{"compound": "MoNbAl2", "space_group": "P4/mmm, tetragonal", "system": "using the TiNbAl2 cell parameters", "method": "LDA", "density of states within about 0.2 eV of the Fermi level [states/eV per atom]": 0.708}